According to LAK ΔSCF on r2SCAN geometries, an O atom (of a hydroxyl; neighbours Ga at 1.88 Å (which has 5 O), Zn at 2.01 Å (3 O); H at 0.969 Å; 0.97 Å from the defect) at interstitial H (charge -1; as a hydroxyl; nearest metals Ga at 2.4 Å, Zn at 2.5 Å, Zn at 3.1 Å, Ga at 3.1 Å and Zn at 3.2 Å) in amorphous Ga-Zn oxide (Ga:Zn = 2:1) (remark: a learned potential made the glass; it may ionize in a larger cell; metals trap two of the electrons; without the cell's charged background, about 0.2 eV higher per unit of positive charge) has an O 1s core-level shift (CLS) from the mean O binding energy in the pristine film of 0.70 eV.